Calculations on an O atom (bonded to 2 In and 2 Ga; 3.59 Å from the defect) at interstitial H (charge -1; as H on metal; nearest metals Ga at 1.7 Å, Zn at 1.9 Å, Ga at 2.4 Å, Ga at 2.6 Å and Ga at 3.2 Å) in amorphous InGaZnO4 (cooled at 3 K/ps) with r²SCAN (remark: such values missed their lab check; a learned potential made the glass; usually not the lowest form at this charge) yield a quadrupole coupling C_Q of ¹⁷O of -3.67 MHz and a field-gradient asymmetry η of 0.39.